[r²SCAN] TlCsI2F4 (R-3m, #166): heat of formation = -1.68 eV atom⁻¹
[r²SCAN] ZnTh2Si2 (Immm, #71): heat of formation = -0.59 eV atom⁻¹
[r²SCAN] Cs2HfF6 (Fm-3m): heat of formation = -3.69 eV atom⁻¹
[r²SCAN] TiVH3 (P4/nmm): heat of formation = -0.41 eV atom⁻¹
[r²SCAN] Pb4Pt (P4/nbm, #125): heat of formation = -0.17 eV atom⁻¹
[r²SCAN] Rh3Mg4Sb (Im-3m, #229): heat of formation = -0.34 eV atom⁻¹
[r2SCAN+D4] TiOCl2 (Imm2): heat of formation = -2.35 eV atom⁻¹
[r²SCAN] RbCsO2 (P63/mmc, #194): heat of formation = -1.06 eV atom⁻¹